Simulation summary

Within rSCAN, Tl₃AsS₃ in R3m (+1% (112̄0) biaxial strain) is found to have a me* of 0.35 m_e.
MgGeO3 in P4mm was studied in DFT-r2SCAN, where its me* equals 0.26 m_e.
ordered W₀.₅Mo₀.₅O₃ in Cmm2 was studied in DFT-r2SCAN (remark: doubtful), where its me* equals 0.43 m_e.
ordered Ga₀.₅Al₀.₅N in P3m1 (biaxially strained by +4.5% in the (0001) plane, cell otherwise fixed) was studied in GLLB-SC, where its me* equals 0.23 m_e.
Within DFT-PBE, Al₂SnWO₈ in Cm ([100]–[010] shear strain: +1.12%) (remark: doubtful) is found to have a me* of 2.17 m_e.
Ba3ZrTi2O9 in P4/mmm was studied in DFT-PBEsol, where its me* equals 0.63 m_e.
Within DFT-PBEsol, Hf₃Si₃N₈ in R3 is found to have a me* of 1.05 m_e.
Within DFT-PBEsol, a 2D sheet of CdMnCl₄ (uniaxial strain εyy = -1%, y in-plane and ⊥ shortest lattice vector) (remark: doubtful: the result may have an error that comes from the set-up or the analysis) is found to have a me* of 1.64 m_e.
Within MS2, GeSi₂N₄ in Pm is found to have a me* of 0.37 m_e.
In2Al3As5 in R3m was studied in DFT-PBE, where its me* equals 0.04 m_e.
KAg₂PS₄ in I4̄2m (+1% (100) biaxial strain) was studied in DFT-PBEsol, where its me* equals 0.23 m_e.
Li₃PO₄ (lithium phosphate) in Pmn2₁ (with the lattice vectors of Li₃VO₄) was studied in DFT-r2SCAN, where its me* equals 0.61 m_e.